Computed values

We ran rev-vdW-DF2 on the transition state for diffusion of P into the Si-terminated tetragonal MoSi2(112) surface (1.2 P atoms per nm², between the lowest-energy site up to 2.15 Å below the surface and the lowest-energy site 2.15–4.3 Å below it) (remark: the saddle leads to a state with a displaced host atom) and found that its d_min(P–Si) is 2.20 angstrom.